DFT results

When the reaction Mo(PhEt)2 → Mo(PhEt)* + PhEt* (Mo(PhEt)2 = bis(ethylbenzene)molybdenum) at a full inhibitor layer of bis(dimethylamino)dimethylsilane (bound by SiMe2(NMe2)2 → SiC4H12N* + C2H6N*; 1.1 per nm²), less one molecule per cell, on pristine (100) surface of TiN (1.78 nm² of surface per supercell) is calculated with r2SCAN+rVV10 (remark: not checked against measurements; a structure isn't fully relaxed), the reaction energy before product desorption, relative to the separated reactants is -2.23 eV.
When the reaction Ni(CH2CHCH2)(Cp)* + H* → Ni(CH2CHCH2)* + CpH* on Ni/Si-terminated NiSi(010) (axes b < a < c) is calculated with r2SCAN+rVV10//rev-vdW-DF2 (remark: this method puts whole depositions too far uphill), the ΔE_r (each adsorbed species calculated separately) is -2.50 eV.